Simulation summary

| Formula | Symmetry | Case | Functional | Remark | Result |
|---|---|---|---|---|---|
| o-phase Hf0.5Zr0.5O2(100) on an amorphous SiO2 layer | - | Zr atom (bonded to 6 O at 1.99 to 2.61 Å and 1 Cl at 3.13 Å; bonded to the added Cl; 1.5 Å into the orthorhombic Hf0.5Zr0.5O2 from the interface) at an O vacancy with added Cl (charge +3; 0.5 Å into the amorphous SiO2 from the interface) in a stack | HSE06 ΔSCF | atoms' shifts narrowly missed their lab check; one small model of the interface; the alloy is an ordered stand-in | XPS binding-energy shift of Zr 3d from the same atom's defect-free value 0.74 eV |
| monoclinic hafnia | - | pair made of zirconium at the hafnium position and a nitrogen interstitial (Zr_Hf–N_i), charge +1, atom: Zr with 7 O at 2.12 to 2.23 Å and 1 N at 2.16 Å, part of the defect | r2SCAN ΔSCF | such values missed their lab check, which had only other elements | Zr 3d BE shift referenced to the zirconium-on-hafnium defect with charge 0 0.00 eV; Zr 3d BE shift due to initial-state effects, relative to the Zr-on-Hf defect at q = 0 0.13 eV; Zr 3d XPS shift due to final-state effects (referenced to zirconium substituting for hafnium in the 0 charge state) -0.13 eV |
| wurtzite AlN | P63mc | Ca on Al's site next to Zr on Al's site, charge 0, atom: Zr with 5 N at 2.00 to 2.82 Å, part of the defect | r2SCAN ΔSCF | such values missed their lab check, which had only other elements | Zr 3d BE shift referenced to the zirconium-on-aluminum defect with charge +1 -0.74 eV; Zr 3d BE shift due to initial-state effects, relative to the Zr-on-Al defect at q = +1 -0.72 eV; Zr 3d XPS shift due to final-state effects (referenced to zirconium substituting for aluminum in the +1 charge state) -0.02 eV |
| HfZrO4 | Pc | F on O's site next to Sr on Hf's site, polar orthorhombic phase, Hf and Zr in alternate (001) planes, charge -1, on the O site with 2 Hf at 2.04 to 2.13 Å and 1 Zr at 2.17 Å, atom: Zr with 6 O at 2.03 to 2.32 Å and 1 F at 2.15 Å, 2.1 Å from the defect | PBEsol ΔSCF on r2SCAN geometries | such values missed their lab check, which had only other elements | binding-energy shift of the Zr 3d photoemission peak from its position in the defect-free material 0.00 eV |
| alpha-quartz silica | P3_221, #154 | pair made of zirconium at the silicon position and a copper interstitial (Zr_Si–Cu_i), charge +1, atom: Zr with 4 O at 1.91 to 2.00 Å, part of the defect | HSE06 ΔSCF on r2SCAN geometries | such values missed their lab check, which had only other elements | Zr 3d BE shift referenced to the zirconium-on-silicon defect with charge 0 1.14 eV |
| monoclinic zirconium dioxide | - | pair made of niobium at the zirconium position and an oxygen interstitial (Nb_Zr–O_i), charge -1, atom: Zr with 8 O at 2.07 to 2.39 Å, 2.2 Å from the defect | PBEsol ΔSCF on r2SCAN geometries | such values missed their lab check, which had only other elements | binding-energy shift of the Zr 3d photoemission peak from its position in the defect-free material -0.01 eV |
| beta-Ga2O3 | C2/m | N on O's site next to Zr on Ga's site, charge 0, on the O site with 4 Ga at 1.87 to 2.07 Å and the Ga site with 6 O at 1.94 to 2.07 Å, atom: Zr with 5 O at 2.02 to 2.23 Å and 1 N at 2.11 Å, part of the defect | r2SCAN ΔSCF | such values missed their lab check, which had only other elements | Zr 3d BE shift referenced to the zirconium-on-gallium defect with charge +1 -0.90 eV; Zr 3d BE shift due to initial-state effects, relative to the Zr-on-Ga defect at q = +1 -0.80 eV; Zr 3d XPS shift due to final-state effects (referenced to zirconium substituting for gallium in the +1 charge state) -0.10 eV |
| cubic Y2O3 | Ia-3 | F on O's site next to Zr on Y's site, charge 0, on the Y site with 6 O at 2.25 to 2.33 Å, atom: Zr with 5 O at 2.07 to 2.41 Å, part of the defect | PBEsol ΔSCF on r2SCAN geometries | such values missed their lab check, which had only other elements | Zr 3d BE shift referenced to the zirconium-on-yttrium defect with charge +1 -1.66 eV |